First-principles data

[r2SCAN+rVV10 on r2SCAN geometries] interstitial Mg in a-SiCN:H with 39 at.% H, charge state 0, averaged over cells (remark: not checked against measurements; the glass is a bond-switching model; a lower path may be missing): activation barrier for moving 10 Å from the ground-state site = 2.77 eV